DFT results

According to transition-state theory on rev-vdW-DF2//r2SCAN+rVV10, the reaction CH3* + H* → CH4(g) (recombinative desorption) at facing atoms of two dimer rows (Si-CH3 and Si-H) on Si(001) 2×1 surface without co-adsorbates (2.36 nm² cell) (remark: r2SCAN+rVV10 missed its lab check on barriers; a bare dimer is flat rather than buckled in some state; a state with two lone dangling bonds may have a lower, spin-polarized form) has a log10(k/s⁻¹) at 400 °C of -5.9, a log10(k/s⁻¹) at 600 °C of -1.5, a log10(k/s⁻¹) at 800 °C of 1.3 and a log10(k/s⁻¹) at 1000 °C of 3.2. According to transition-state theory on ωB97M-V//r2SCAN+rVV10 with a CCSD(T) cluster correction, the reaction N-H* + AlMe2(OiPr) → N-AlMe(OiPr)* + CH4 (first ligand exchange) on α-cristobalite SiO2(101) slab bearing 4.9 NH2 groups per square nanometer of surface (1.63 nm² cell) (remark: r2SCAN+rVV10 missed its lab check on barriers; the surface is metastable, as it has a lower form) has a log10(k/s⁻¹) from the adsorbed state at 100 °C of -6.9, a log10(k/s⁻¹) from the adsorbed state at 200 °C of -2.9, a log10(k/s⁻¹) from the adsorbed state at 300 °C of -0.3 and a log10(k/s⁻¹) from the adsorbed state at 400 °C of 1.5. According to transition-state theory on r2SCAN+rVV10, the reaction GeH4(g) → GeH3* + H* (dissociative adsorption) at the two atoms of one dimer (bare Si and bare Si) on clean Si(001)-(2×1) with one Ge atom in the nearest equivalent top-layer site not bonded to the reaction site (2.36 nm² cell) (remark: this method missed its lab check on barriers) has a log10(k/s⁻¹) from the adsorbed state at 800 °C of 10.5 and a log10(k/s⁻¹) from the adsorbed state at 1000 °C of 10.8.